DFT results

HISS predicts that the (110) surface of Ta3Nb4Rh (P4/mmm) (11.5 Å film) (remark: doubtful: it includes the strain energy of another functional's geometry) has a surface energy of 2.6 J/m².
PET-MAD-S 1.6 (machine-learned potential) predicts that the (001) surface of orthorhombic Pb2SnS3 (Immm) (12.4 Å thick film) has a surface energy of 0.2 J/m².
rMS-RPBEl gives the (110) surface of tetragonal Mg2ZrRh (P4mm) (4.6 Å thick film) (remark: doubtful: it includes the strain energy of another functional's geometry) a surface energy of 1.1 J/m².
r²SCAN predicts that the (0001) surface of rhombohedral Y2Pt6P (R-3m) (11.3 Å thick film) has a surface energy of 1.0 J/m².
GGA-PBEsol predicts that the (10-11) surface of trigonal BaCa2P2 (P-3m1) (7.2 Å thick film) has a surface energy of 0.5 J/m².
HISS predicts that the (101) surface of Ag2CdI4 (I-42m) (17.0 Å film) (remark: doubtful: it includes the strain energy of another functional's geometry) has a surface energy of 0.1 J/m².
GGA-PBEsol gives the (10-10) surface of trigonal Rh2Pt7 (P-31m) (12.4 Å thick film) a surface energy of 2.4 J/m².
LDA predicts that the (010) surface of orthorhombic Ag2SiSeTe2 (Cmc21) (7.4 Å thick film) (remark: doubtful: it includes the strain energy of another functional's geometry) has a surface energy of 0.2 J/m².
PET-OMat-S (machine-learned potential) gives the (110) surface of tetragonal Sr2CaBN3 (P4/mmm) (13.0 Å thick film) a surface energy of 0.5 J/m².
HISS gives the (100) surface of InGa4P2As3 (I-4m2) (8.0 Å film) (remark: doubtful: it includes the strain energy of another functional's geometry) a surface energy of 0.8 J/m².
r²SCAN gives the (110) surface of RuAsSe (P21/c) (8.2 Å film) a surface energy of 1.3 J/m².
HSE gives the (010) surface of SrRhBi (P21/m) (9.0 Å film) (remark: doubtful: it includes the strain energy of another functional's geometry) a surface energy of 0.9 J/m².
r²SCAN gives the (001) surface of orthorhombic SrMg2Pt (Cmcm) (12.2 Å thick film) a surface energy of 0.8 J/m².
r²SCAN gives the (110) surface of cubic NbCoCuIn (F-43m) (10.8 Å thick film) a surface energy of 1.8 J/m².
r²SCAN+SOC gives the (100) surface of tetragonal SrMgPd2Ga (I-4m2) (6.3 Å thick film) a surface energy of 1.0 J/m².
GGA-PBEsol predicts that the (11-20) surface of Hf4C2SiGe (P-6m2) (8.1 Å film) has a surface energy of 2.4 J/m².